Calculated properties

amorphous InGaZnO4 (cooled at 3 K/ps), O atom (bonded to 1 In, 1 Ga and 2 Zn; 3.43 Å from the defect) at interstitial H (charge -1; as a hydroxyl; nearest metals Ga at 2.5 Å, Zn at 2.5 Å, In at 2.6 Å, In at 2.6 Å and Zn at 3.3 Å) by r2SCAN (remark: such values missed their lab check; a learned potential made the glass; it may ionize in a larger cell; metals trap two of the electrons, and in HSE06 such forms are almost never as stable as charge +1) -> ¹⁷O quadrupole coupling constant (C_Q) -3.11 MHz, electric-field-gradient (EFG) asymmetry η 0.69